Task: estimate the revPBE result for CsCrP<sub>2</sub>Se<sub>7</sub> (#5) (at 2 GPa).
Answer: magnetic moment 0.27 μ_B/atom